Calculated properties

HSE06 gives substitutional Y (Y_C) in C (space group Fd-3m) (charge +2, spin 3/2, about C3v symmetry, nucleus: C with 4 C at 1.52 to 1.55 Å, 2.17 Å from the atom with the most spin, mean of 6 alike) (remark: the ground state is unsure) a smallest-magnitude principal component of the carbon-13 HFC tensor of 9.82 MHz, a ¹³C hyperfine principal value A2 (intermediate in magnitude) of 10.0 MHz, a principal ¹³C hyperfine coupling constant of largest magnitude of 15.9 MHz and a core-polarization correction to the ¹³C Fermi-contact hyperfine coupling of -1.65 MHz. PBEsol on r2SCAN geometries predicts that a substitutional Al impurity at the Ti site (Al_Ti) in TiSi (space group Pnma) (chemical potentials bounded by the elemental phases or spontaneous vacancy formation, competing compounds not considered) (remark: not checked against measurements) has a heat of solution of bulk aluminum at the Ti-rich limit of 2.76 eV and a heat of solution of bulk aluminum at the Si-rich limit of 1.05 eV. RPBE gives the Mg-doped Σ13 (510)[001] symmetric tilt GB in fcc Al (0.82 at/nm² of solute) (remark: the same calculation in r2SCAN missed its lab check) an E_seg at the most stable site (reference: most stable site in bulk Al, negative = bound) of -0.53 eV. LAK ΔSCF on r2SCAN geometries gives a Zn atom (neighbours O at 1.92, 1.95, 1.96 and 2.07 Å; nearest metal Zn at 2.64 Å) in non-crystalline In-Zn oxide of metal composition In:Zn = 1:2 (pristine, quenched model 5) (remark: not checked against measurements; a learned potential made the glass) a Zn 2p core-level binding energy shift relative to the Zn average in the defect-free film of 0.00 eV. r²SCAN predicts that the 17 O atoms (those within 4 Å of the defect) at an O vacancy holding two H (charge 0; as two H on metals; the missing O was bonded to 3 In and 1 Ga; nearest metals Ga at 1.8 Å, In at 2.3 Å, In at 2.4 Å, In at 2.5 Å and In at 3.6 Å) in amorphous In-Ga-Zn-O (In:Ga:Zn = 10:1:1) (remark: not checked against measurements; a learned potential made the glass; includes a lasting rearrangement of the glass) has an average initial-state O 1s core-level binding energy shift relative to the same atoms in the defect-free structure of -0.11 eV. DD-PBE0 on HSE06 geometries predicts that a substitutional Ir impurity at the In site (Ir_In) in bixbyite In2O3 (space group Ia-3) (charge +1, spin 1/2, on the In site with 6 O at a mean 2.18 Å, about Ci symmetry) has a net unpaired spin on all indium atoms combined of 0.02 electrons, a net unpaired spin on all iridium atoms combined of 0.73 electrons and a net unpaired spin on all oxygen atoms combined of 0.24 electrons. ωB97X-D3(BJ) gives the transition state of the gas-phase reaction Mo(MeCp)(CO)(NO) + Si(OH)(OSiH3)3 → MoH(OSi(OSiH3)3)(MeCp)(CO)(NO) (singlet path; second reactant: a molecular model of a lone silanol; surface modeled: silica) a magnitude of ν_imag of 1346 cm-1, an additional inter-reactant C–H bond distance of 1.75 angstrom, a Mayer bond order of the additional C–H bond between the two reactants of 0.20 and a Hirshfeld charge of the first reactant fragment of 0.22 e. rev-vdW-DF2 on r2SCAN+rVV10 geometries predicts that the reaction B-N + CH3OH → B-OCH3 + H-N of one molecule with one B-N bond in amorphous SiBCN with 8% H (modelled as Si28B24N54C8H10) (at one 1.47 Å bond picked for a low product, with the attacked B bonded to 3 N, and the leaving N to 3 B at angles of 96° and 118° to the bond) (remark: the same calculation in r2SCAN+rVV10 missed its lab check on reaction energies; the glass is a bond-switching model; this glass's gap and easiest reactions may be those of defects; the molecule splits at another bond first; the attacked bond doesn't fully break) has a reaction energy ΔE referenced to the isolated molecule and the bare glass, negative if favorable of -2.42 eV. HSE06 predicts that a Si atom (bonded to 1 H at 1.76 Å and 3 C at 1.83 to 1.87 Å; bonded to the added H; 6.1 Å into the 4H-SiC from the interface at the Si face (0001) of 4H-SiC) at interstitial H (charge +1; 4.6 Å into the 4H-SiC from the interface at the Si face (0001) of 4H-SiC) in a stack of Al2O3 on 4H-SiC(0001) (remark: one small model of the interface) has a ground-state IAO charge of Si of 1.13 e. RPBE gives C diffusion along the Σ13 (510)[001] symmetric tilt grain boundary in bcc Mo (remark: the same calculation in r2SCAN missed its lab check) an energy of substitutional C relative to the lowest-energy C configuration there of 1.58 eV and an energy of C in the interstitial position above its ground-state configuration there of 0.00 eV. HISS gives O_i point defect near the interface of a-La2O3 on a-SiO2 (2.0 Å into the amorphous SiO2 from interface 1, bonded to 1 La + 1 O + 1 Si at charge 0, bonded to 2 Si at charge -2) (remark: one site in one model; includes a wider rearrangement of the stack; not converged with the cell's size; the same calculation in HSE06 missed its lab check) an ε(0/-2) − E_VBM, a-La2O3 of 1.36 eV. rev-vdW-DF2 predicts that the reaction Ir(CH2CHCHCH2)(Cp)* → Ir(Cp)* + CH2CHCHCH2* on Ir(111) precovered with 1.9 (Cp) per nm² (1.61 nm² cell) (remark: the layer has a lower arrangement that the search missed; DFT didn't follow the whole path) has an Ir-C bond length in the transition state (breaking bond) of 2.10 angstrom, a magnitude of the TS imaginary frequency with the slab atoms held fixed of 258 cm-1, a q_Bader(ads) at the TS of 0.17 e and a zero-point energy correction to the forward activation energy of -0.16 eV. r²SCAN gives an In atom (bonded to 7 O; to 6 O without the defect; 2.62 Å from the defect) at interstitial H (charge -1; as a hydroxyl; nearest metals Ga at 2.4 Å, In at 2.6 Å, Ga at 2.7 Å, Ga at 2.8 Å and Ga at 3.1 Å) in non-crystalline In-Ga oxide of metal composition In:Ga = 1:2 (remark: not checked against measurements; a learned potential made the glass; metals trap two of the electrons, and in HSE06 such forms are almost never as stable as charge +1; includes a lasting rearrangement of the glass; without the cell's charged background, about 0.2 eV higher per unit of positive charge; with the core hole its sign may differ) an In 1s binding energy shift without final-state effects, relative to the In average in the defect-free film of 0.57 eV and a defect-induced initial-state shift in the In 1s binding energy of the same atom of 0.00 eV. r²SCAN gives an In atom (neighbours O at 2.02, 2.27, 2.27 and 2.30 Å; H at 1.77 Å; nearest metal In at 3.01 Å; 1.77 Å from the defect) at an O vacancy holding one H (charge -1; as H on metal; the missing O was bonded to 3 In and 1 Zn; nearest metals In at 1.8 Å, In at 2.3 Å, Zn at 2.7 Å, In at 3.7 Å and In at 3.8 Å) in amorphous In-Zn oxide (In:Zn = 2:1) (remark: not checked against measurements; a learned potential made the glass; it may ionize in a larger cell; metals trap two of the electrons, and in HSE06 such forms are almost never as stable as charge +1; without the cell's charged background, about 0.2 eV higher per unit of positive charge; with the core hole its sign may differ) an In 1s binding energy shift without final-state effects, relative to the In average in the defect-free film of 0.51 eV and a defect-induced initial-state shift in the In 1s binding energy of the same atom of 0.42 eV. RPBE//rev-vdW-DF2 gives the Ni(CH2CHCH2)2* → Ni(CH2CHCH2)(CH2CCH2)* + H* step on Si-terminated NiSi2(111) at a CH3 precoverage of 5.2 nm⁻² (A = 1.15 nm²) (remark: the surface itself rearranges) an ETS − E(gas-phase reactant) of 2.27 eV. transition-state theory on r2SCAN+rVV10 predicts that the reaction Si-O + CH3OH → Si-OCH3 + H-O of one molecule with one Si-O bond in glassy HfSiO4 (one bond selected for low product energy, r = 1.59 Å, CN(attacked Si) = 4 O, CN(leaving O) = 1 Si + 1 Hf, angle at the leaving atom 103°) (remark: not checked against measurements; a learned potential made the glass; other bonds change too; the search is unsure in glasses with a metal; includes the molecule's move from another atom, where it may react more easily; leaves out any barrier to the bond's final parting; no tunnelling or back reaction) has a base-10 logarithm of the unimolecular rate constant in s⁻¹ for reaction of the pre-reactive complex at 400 °C of 10.0 and a base-10 logarithm of the unimolecular rate constant in s⁻¹ for reaction of the pre-reactive complex at 900 °C of 11.5. HSE06 predicts that a substitutional Ga impurity at the Hf site adjacent to a substitutional Y impurity at the Zr site (Ga_Hf–Y_Zr) in ordered Hf0.5Zr0.5O2 (space group Pc) (polar orthorhombic polymorph, (001) planes occupied alternately by hafnium and zirconium, defect with net charge -1, electron spin 1/2 and symmetry close to C1) (remark: this charge is never the stable one) has a net unpaired spin on all gallium atoms combined of -0.01 electrons, a net unpaired spin on all hafnium atoms combined of -0.01 electrons, a net unpaired spin on all oxygen atoms combined of 1.03 electrons, a net unpaired spin on all yttrium atoms combined of 0.00 electrons and a net unpaired spin on all zirconium atoms combined of -0.01 electrons. HISS gives V_C near the nitrided SiO2/4H-SiC interface on the polar faces (6.4 Å into the 4H-SiC from interface 1, the Si face, (0001), of 4H-SiC against nitrided SiO2, at a site bonded to 4 Si) (remark: one site in one model; the same calculation in HSE06 missed its lab check) a +2/+1 CTL referenced to the 4H-SiC VBM of 1.78 eV, a +1/0 CTL referenced to the 4H-SiC VBM of 1.86 eV, a 0/-1 CTL referenced to the 4H-SiC VBM of 3.14 eV and a -1/-2 CTL referenced to the 4H-SiC VBM of 3.29 eV. LAK on r2SCAN geometries gives an In atom (neighbours O at 2.10, 2.10, 2.12 and 2.13 Å; nearest metal Zn at 2.77 Å; 2.32 Å from the defect) with the most spin in its sphere at an O vacancy holding one H (charge 0; as H on metal; the missing O was bonded to 2 In and 1 Zn; nearest metals Zn at 1.8 Å, In at 2.2 Å, In at 2.3 Å, Zn at 2.9 Å and Ga at 3.5 Å) in amorphous In-Ga-Zn-O (In:Ga:Zn = 2:1:2) (remark: a learned potential made the glass; it may ionize in a larger cell; this form is never the stable one in HSE06) a site-projected s spin magnetisation (PAW sphere) of 0.079 electrons, a p-projected spin density integrated over the atomic PAW sphere of 0.064 electrons and a d spin density integrated over the atom's PAW sphere of 0.012 electrons. r2SCAN ΔSCF on r2SCAN+rVV10 geometries predicts that a surface Si atom (bonded to H, Si and Ge, and to Cl of the adsorbate; 0.1 Å below the adsorbate-free surface's top heavy atom) beside reacted GaCl3 (inserted into a surface Ge-Si bond) on hydrogen-passivated Si0.5Ge0.5(100)-2×1 surface (one H on each dimer atom) (areal coverage of 0.82 per square nanometer) (remark: its lab check passed, but had no case like this; one random arrangement of the alloy; other products may be lower) has a Si 2p3/2 core-level binding energy (CLBE, from the surface's pre-adsorption vacuum level, aligned to one measured peak) of 105.20 eV, a Si 2p3/2 core-level shift with respect to the substrate line of 1.24 eV, a Si 2p3/2 XPS shift due to initial-state effects, measured from the substrate's own peak of 0.81 eV and a ΔBE_final(Si 2p3/2) vs. substrate peak of 0.43 eV. rev-vdW-DF2 predicts that the reaction Ni(CH3CH(CH2)CH3)(tmeda)Cl* + H* → Ni(tmeda)Cl* + CH3CH(CH3)CH3* on Al-terminated NiAl(100) (tmeda: tetramethylethylenediamine) (remark: this method missed its lab check; a lower path, on which other bonds change too, may exist; the barrier may be far too high, as the path may not begin at the reactant's lowest pose; only an estimate, as no saddle converged) has an activation energy relative to the separately adsorbed reactants of 1.65 eV. r²SCAN gives an O atom (bonded to 3 Ga at 1.84 to 1.94 Å) (the 2nd highest in coupling of 3 such) in non-crystalline Ga2O3 (pristine, quenched model 7) (remark: such values missed their lab check; a learned potential made the glass) a ¹⁷O C_Q of 6.22 MHz and an asymmetry parameter η of the electric field gradient tensor of 0.57. HSE06 ΔSCF on r2SCAN+rVV10 geometries predicts that a surface Zn atom (bonded to 3 O, and to N of the adsorbate; 1.4 Å below the adsorbate-free surface's top heavy atom) beside intact adsorbed pyridine on hydroxylated wurtzite ZnO(0001) surface with 5.6 OH per nm² in bridge sites (areal coverage of 0.92 per square nanometer) (remark: the slab has an unscreened polarization field; the slab's own field lowers the top's lines by roughly 0.2 eV against the substrate's; a bond of the surface opens) has a Zn 2p3/2 core-level shift with respect to the substrate line of 0.38 eV. detailed balance with unit sticking on RPBE//rev-vdW-DF2 gives AlH(CH3)I on θ-CuAl2(101), Al/Cu termination (remark: the same calculation in rev-vdW-DF2 missed its lab check on binding energies) a log10 of the desorption rate constant in s⁻¹ at 200 °C of 8.7, a log10 of the desorption rate constant in s⁻¹ at 300 °C of 10.2 and a log10 of the desorption rate constant in s⁻¹ at 400 °C of 11.2. r2SCAN+rVV10 predicts that antipolar o-Hf0.5Zr0.5O2 (Pbca) with 12.5% of cation sites occupied by Sc and 6.25% by Mo (zero external stress, random alloy modelled by one Hf13Zr13Sc4Mo2O64 SQS) has an average QTAIM atomic charge of Sc of 2.14 e, an average QTAIM atomic charge of Hf of 2.73 e, an average QTAIM atomic charge of Zr of 2.69 e, an average QTAIM atomic charge of Mo of 2.84 e and an average QTAIM atomic charge of O of -1.32 e. r²SCAN gives N trapped at a vacancy of C in TiC (space group Fm-3m) (N coordinated by 6 Ti, vacancy formation energy included, N from NH3 releasing H2, removed C referenced to elemental C) (remark: not checked against measurements) a heat of solution without zero-point correction of -1.23 eV and an E_sol (with ZPE) of -1.66 eV. r²SCAN gives a Pt interstitial (Pt_i) in TiZrPb2O6 (space group R3m) a shortest Pt–O bond length, q = +5 of 1.96 angstrom, a shortest Pt–O bond length, q = +4 of 2.02 angstrom, a shortest Pt–O bond length, q = +3 of 2.04 angstrom and a shortest Pt–O bond length, q = +2 of 2.04 angstrom. HSE06-D3(BJ)//r2SCAN+rVV10 gives the etch step (*N)2SiCl2 + HF(g) → (*N)SiCl2F + *NH (HF breaking the Si-N back bond; once the site has reacted with 1 HCl; the site also has a dative bond to *NH2) on (0001) surface of β-Si3N4 terminated by Cl (6.0 nm⁻²) and NH (6.0 nm⁻²) (in-plane cell area of 1.50 nm²) (remark: r2SCAN+rVV10 missed its lab check on barriers; a barrierless path may exist; includes the relief of any strain from the step before) a ΔE‡ relative to the adsorbed reactants of 0.43 eV, a saddle-point energy relative to the separated-reactant asymptote of 0.66 eV and an overall reaction barrier, taken as the greatest climb from any state to one after it of 0.66 eV. PBEsol gives the clean Σ9 (114)[1-10] symmetric tilt boundary of fcc Cu (0 K tensile test along the boundary normal without Poisson contraction, 54-site bicrystal, smallest width 2.5 Å, boundary separation 12 Å, cutoff energy 450 eV, strain referenced to the pristine bicrystal length, tensile positive) (remark: a lower structure of the boundary may exist; the cell's two boundaries interact) a normal stress at 0% strain of 0.7 GPa, a normal stress at 3% strain of 6.1 GPa and a normal stress at 6% strain of 10.1 GPa. r²SCAN predicts that a Ga atom (bonded to 5 O; 2.79 Å from the defect) at an O vacancy (charge +2; the missing O was bonded to 1 In, 1 Ga and 1 Zn; nearest metals Zn at 2.4 Å, Ga at 2.8 Å, In at 2.9 Å, Ga at 3.1 Å and Ga at 3.2 Å) in amorphous In-Ga-Zn oxide (In:Ga:Zn = 1:2:1) (remark: not checked against measurements; a learned potential made the glass; without the cell's charged background, about 0.2 eV higher per unit of positive charge; with the core hole its sign may differ) has a Ga 1s binding energy shift without final-state effects, relative to the Ga average in the defect-free film of 0.46 eV and a defect-induced initial-state shift in the Ga 1s binding energy of the same atom of 0.19 eV. ωB97M-V//ωB97X-D3(BJ) predicts that the gas-phase dissociation Cu(nacnac)(SMe2) → Cu(SMe2) + nacnac (nacnac: N,N'-dimethyl-2,4-pentanediiminato) (remark: not checked against measurements) has a D_0 of 3.96 eV. r2SCAN+rVV10 gives the reaction CBr4(g) → CBr3* + Br* (dissociative adsorption; CBr3 goes to the Al atom and Br to the N atom) at two bonded surface atoms (bare Al and bare N) on adsorbate-free AlN(10-10) (simulation cell of area 1.23 nm²) (remark: a much lower form of the product may exist; charges from the smooth valence density) a total Bader charge of the atoms that came from the gas (after the step, with any gaseous product gone) of -0.88 e.